Simulation summary

Na2HgO2 [No. 139] was studied in PBE, where its energy of formation equals -1.07 eV per atom.
Within r2SCAN, TiVGe2 [No. 123] is found to have an energy of formation of -0.21 eV per atom.
WIr2Ti [No. 123] was studied in PET-MAD-S 1.6 (machine-learned potential), where its energy of formation equals -0.59 eV per atom.
In experiments on MgSiO3 (enstatite, Pbca), the formation enthalpy is -1550 kJ/mol (298 K). Within PBE, MgSiO3 [No. 167] is found to have an energy of formation of -2.48 eV per atom.
Within PBEsol, TaWMoP3 [No. 174] is found to have an energy of formation of -0.77 eV per atom.
ordered Hf0.5Ti0.25Zr0.25N [No. 119] was studied in PBEsol, where its energy of formation equals -1.87 eV per atom.
Within PET-OMAD-S (machine-learned potential), ZrSiC2 [No. 156] is found to have an energy of formation of 0.01 eV per atom.
Within PBEsol, BeSnS2 [No. 115] is found to have an energy of formation of -0.45 eV per atom.
Ga2InAs2Sb [I-4m2] was studied in optB88-vdW, where its energy of formation equals -0.23 eV per atom.
TiNbN2 [No. 187] was studied in PBEsol, where its energy of formation equals -1.46 eV per atom.
TiWMoC2 [No. 160] was studied in PET-MAD-S 1.6 (machine-learned potential), where its energy of formation equals -0.32 eV per atom.
Na4H3I [Pm-3m] was studied in MS2, where its energy of formation equals -0.36 eV per atom.